V_O + 2 H near the amorphous SiO2/amorphous InGaZnO4 interface, model 2 (0.5 Å into the a-SiO2 from interface 2) was studied in HSE06 (remark: one site in one model; includes a wider rearrangement of the stack; the passivant doesn't stay bonded at the defect; not checked against measurements), where its passivation reaction energy referenced to H2 molecules, with the Fermi level at mid-gap of amorphous InGaZnO4 (negative = exothermic) equals -2.81 eV.
substitutional N at the O site with added H near the interface between amorphous Al2O3 and bixbyite In2O3(001) (2.5 Å from interface 1, on the bixbyite In2O3 side) was studied in HSE06 (remark: one site in one model; the passivant doesn't stay bonded at the defect; its depth differs with its charge; not checked against measurements), where its passivation reaction energy with respect to H2 molecules, with the Fermi level at midgap of bixbyite In2O3 (negative = exothermic) equals -1.20 eV.